DFT results

r2SCAN run on Au3 Gd1 O6 in No. 148 (remark: the magnetic order is undecided) finished: net spin moment = 0.70 μ_B/atom
r2SCAN+rVV10 run on Hg1 Ti6 W3 in No. 160 (remark: the magnetic order is undecided) finished: net spin moment = 0.00 μ_B/atom
r2SCAN+U run on Cd1 Mo3 O8 Zn1 in No. 186 finished: net spin moment = 0.00 μ_B/atom
HSE06 run on Ni2O3 in C2/m finished: net spin moment = 0.00 μ_B/atom
r2SCAN run on Au1 Pd3 Sb6 Te2 in No. 148 finished: net spin moment = 0.00 μ_B/atom
r2SCAN run on ScTi2O4N in Cmcm finished: net spin moment = 0.00 μ_B/atom
r2SCAN+rVV10 run on F6 N1 O1 P1 in No. 2 finished: net spin moment = 0.00 μ_B/atom
HSE06 run on YNb3O6 in P-62m finished: net spin moment = 0.00 μ_B/atom
r2SCAN+rVV10 run on Al1 Ga2 Li1 Mg6 Te9 in No. 13 finished: net spin moment = 0.00 μ_B/atom
r2SCAN+rVV10 run on Bi2 Pd1 in No. 225 finished: net spin moment = 0.00 μ_B/atom
r2SCAN+D4 run on C1 S2 Si2 in No. 119 finished: net spin moment = 0.00 μ_B/atom
HSE06 run on Cu2 Pb5 Se6 in No. 12 finished: net spin moment = 0.00 μ_B/atom
r2SCAN+rVV10 run on Ag1 Bi8 Cu7 O8 S6 Se2 in No. 5 finished: net spin moment = 0.00 μ_B/atom
r2SCAN run on Al1 Au2 O4 Rh1 in No. 164 finished: net spin moment = 0.00 μ_B/atom
r2SCAN run on Ba2Nb5O9 in P4/mmm finished: net spin moment = 0.00 μ_B/atom
r2SCAN run on Fe6 Mn1 V1 in No. 123 finished: net spin moment = 2.04 μ_B/atom